Computed values

* monoclinic K₂Mn₃S₄ (space group P2/c, no. 13), neutral hydrogen interstitial defect (Hᵢ), 36-atom supercell: HSE06 (remark: not the ground state) calculated widest gap near the Fermi level 1.671 eV, calculated gap between filled and empty levels 1.671 eV, net spin moment of the cell 59 μB, largest spin moment on one atom 4.469 μB
* orthorhombic LaCuHf₂N₄ (space group Cmcm, no. 63), yttrium substituting for lanthanum (Y_La), site fraction 1/6: r2SCAN+D3(BJ)-ATM calculated widest gap near the Fermi level 0.416 eV, calculated gap between filled and empty levels 0.416 eV
* monoclinic MgPb₄S₂Se₃ (space group Cm, no. 8), bismuth substituting for lead (Bi_Pb) (site 4 of 4), site fraction 1/12: mBEEF calculated widest gap near the Fermi level 0.377 eV, calculated gap between filled and empty levels 0.000 eV
* triclinic Mo₄SSe₅Te₂ (space group P1, no. 1): MS-B86bl calculated widest gap near the Fermi level 0.747 eV, calculated gap between filled and empty levels 0.747 eV
* trigonal In₂Al₂As₃Sb (space group P3m1, no. 156), sulfur substituting for antimony (S_Sb), site fraction 1/4: HSE06 calculated widest gap near the Fermi level 0.762 eV, calculated gap between filled and empty levels 0.000 eV
* YGe2TaO8 (space group I-4): LAK calculated widest gap near the Fermi level 4.200 eV, calculated gap between filled and empty levels 4.200 eV
* monoclinic Li₂MoOF₅ (space group Cm, no. 8), neutral copper interstitial defect (Cuᵢ), 27-atom supercell: BLYP (remark: doubtful: the moment doesn't fit the electron count, so bands are partly filled on this k-mesh) calculated widest gap near the Fermi level 0.638 eV, calculated gap between filled and empty levels 0.000 eV
* B3 BeS, bismuth substituting for beryllium (Bi_Be), doped with 6.25% bismuth: DD-r2SCANH calculated widest gap near the Fermi level 2.538 eV, calculated gap between filled and empty levels 0.000 eV; vs expt.: undoped BeS (F-43m): band gap 5.5 eV